| Compound | Symmetry | Theory | Mean altermagnetic spin-splitting energy calculated with the HSE06 hybrid functional [eV] |
|---|---|---|---|
| PbCu2O4 | I4_1/a, no. 88 | a test of r²SCAN's magnetic order (no splitting calculated) | 0.000 |